Simulation summary

YSc3In2P5N (C2/m) | LDA (remark: doubtful: it includes the strain energy of another functional's geometry) | energy of mixing from YSc3In2N6 and YSc3In2P6 in the C2/m structure 108.5 meV/atom